Calculated properties

The 17 O atoms (those within 4 Å of the defect) at an O vacancy with one H 3.7 Å away (charge -1; as H on metal; the missing O was bonded to 2 In and 1 Ga; the metals nearest to the vacant site are In at 2.0 Å, In at 2.0 Å, In at 3.4 Å, In at 3.4 Å and In at 3.5 Å) in amorphous ternary oxide containing indium and gallium in a mole ratio of 3 to 1 was studied in r²SCAN (remark: not checked against measurements; a learned potential made the glass; metals trap two of the electrons, and in HSE06 such forms are almost never as stable as charge +1; without the cell's charged background, about 0.2 eV higher per unit of positive charge), where its site-averaged initial-state O 1s CLBE shift relative to the same sites without the defect equals -0.22 eV. Within HSE06, an Os-on-In substitution in bixbyite In2O3 (charge +1, spin 1, on the In site with 6 O at a mean 2.18 Å, about Ci symmetry, nucleus: O with 1 Os at 1.99 Å and 3 In at 2.22 to 2.29 Å, 1.99 Å from the atom with the most spin, mean of 2 alike) is found to have an a_iso(¹⁷O) of -2.05 MHz, an anisotropic part b of the ¹⁷O hyperfine interaction (A∥ = a_iso + 2b) of 4.23 MHz, a ¹⁷O CQ of -2.89 MHz, a nuclear quadrupole coupling asymmetry η of 0.54, a local spin population from Voronoi analysis of 0.103 electrons and a s-projected spin magnetization within the atom's PAW sphere of 0.001 electrons. Within r²SCAN, a Hf-on-Al substitution next to an O monovacancy in α-Al2O3 (No. 167) (most stable configuration of each charge state) (remark: the spin is unsure; the supercell may bias an open shell's anisotropy; not checked against measurements) is found to have a ∂E^f/∂ε_biax, (001) plane, tensile ε > 0, q = -1, EF = VBM of -336 meV/%, a minimum ∂E_form/∂ε over orientations, uniaxial tension along [100] with lateral relaxation, charge state -1, Fermi level at Ev of -159 meV/% and a formation energy change per unit tensile strain under [100] uniaxial stress, highest value over orientations, q = -1, EF at the valence band maximum of -69 meV/%. Within rev-vdW-DF2, atomic Ag on a single ZrS2 sheet (1T polytype, isolated adatom) (remark: the same calculation in r2SCAN+rVV10 missed its lab check on metal adatoms) is found to have an energy change on adsorbing an isolated atom on the surface (negative if bound) of -1.549 eV.